First-principles data

crystal  space group  system  theory  net spin moment [μ_B/atom]
Co5Pt2SiGe3  P-6m2  at 6 GPa  DFT-PBE  0.32